First-principles data

Crystal; System; Method; Remark; Result
an As dangling bond (backed by two Ga and one In) with added OH near the interface of Al2O3 on In0.5Ga0.5As(110); 1.0 Å into the In0.5Ga0.5As from interface 2, the lower (110) face of In0.5Ga0.5As against Al2O3; HSE06; "one site in one model; the passivant also bonds to other atoms; this method missed its lab check"; Fermi-contact term A_iso for Ga-69, atom of highest spin density, q = -1 1635.6 MHz
H-decorated V_N near the interface between SiO2 and GaN(1-100); at a depth of 0.5 Å in the GaN from interface 1; HSE06; "one site in one model; its depth differs with its charge; this method missed its lab check"; Fermi-contact term A_iso for Ga-69, atom of highest spin density, q = +1 4025.1 MHz
F on N's site with added H near the interface of Si3N4 on the polar faces of GaN; 1.2 Å into the GaN from interface 1, the Ga face, (0001), of GaN against Si3N4; HSE06; "one site in one model; its depth differs with its charge; this method missed its lab check"; Fermi-contact term A_iso for Ga-69, atom of highest spin density, q = +2 2354.4 MHz
missing nitrogen atom with 2 added fluorine atoms near the Al0.25Ga0.75N(0001)/Al2O3 interface; d = 1.5 Å into Al0.25Ga0.75N, interface 1: Ga-polar Al0.25Ga0.75N(0001)/Al2O3; HSE06; "one site in one model; this method missed its lab check"; Fermi-contact term A_iso for Ga-69, atom of highest spin density, q = 0 3255.0 MHz
(V_N + H) near the interface of polar-oriented Al0.25Ga0.75N with overlying Si3N4; cation-polar (0001) Al0.25Ga0.75N/Si3N4 interface #1, site 1.4 Å into Al0.25Ga0.75N; HSE06; "one site in one model; the passivant doesn't stay bonded at the defect; its depth differs with its charge; this method missed its lab check"; Fermi-contact term A_iso for Ga-69, atom of highest spin density, q = +1 2272.6 MHz